H at the Ru(0001)/N-terminated WC-type TaN(0001) coincidence interface, site of lowest segregation energy, one solute atom per 1.01 nm², near-coincidence match of 16:13 surface cells, in-plane rotation 13.9°, misfit accommodated by straining TaN 2.2% and 2.2%; r2SCAN (remark: an idealized interface, with no sites tried inside the TaN); distance from the H solute to the nearest Ru atom: 1.86 Å; net Bader charge of the H solute: -0.19 e; atomic volume of the H solute (Voronoi): 7.4 Å^3